{"formula": "ILi3Te", "sg": "P21/m", "xc": "r2SCAN+rVV10", "formation energy from the elements [eV per atom]": -1.2}
{"formula": "Ca3MoO6", "sg": "C2/m", "xc": "r2SCAN meta-GGA", "formation energy from the elements [eV per atom]": -2.9}
{"formula": "BaCu6P4", "sg": "I4/mmm", "xc": "r2SCAN meta-GGA", "formation energy from the elements [eV per atom]": -0.4}
{"formula": "Sc2Rh6C", "sg": "Fm-3m", "xc": "r2SCAN meta-GGA", "formation energy from the elements [eV per atom]": -0.7}
{"formula": "CoO3Zn", "sg": "C2/c", "xc": "r2SCAN+U", "formation energy from the elements [eV per atom]": -1.2}
{"formula": "BaCaSn", "sg": "P-62m", "xc": "r2SCAN meta-GGA", "formation energy from the elements [eV per atom]": -0.8}
{"formula": "CGaNbTi", "sg": "P-6m2", "xc": "r2SCAN meta-GGA", "formation energy from the elements [eV per atom]": -0.8}
{"formula": "Ir3RhSi4Y2", "sg": "P-4m2", "xc": "r2SCAN meta-GGA", "formation energy from the elements [eV per atom]": -1.2}